DFT results

With PET-OMat-S (machine-learned potential), we obtain for ZrMoSi (Pnma) (+2% biaxial strain in (100), no Poisson relaxation) a strain energy of 16.33 meV/atom and an average in-plane stress (tensile positive) of 7.334 GPa.